## IrSi (Pnma, orthorhombic), F_i diffusion, at rest F takes a site of Si and pushes that atom out
RPBE on rescaled r2SCAN geometries results
remark: not checked against measurements; the barrier along one axis is at rougher settings; one hop wasn't confirmed by a DFT saddle, so a barrier may be higher
migration barrier for diffusion along [010] (without zero-point energy): 0.50 eV
migration barrier for diffusion along [010] (with zero-point energy from r2SCAN): 0.48 eV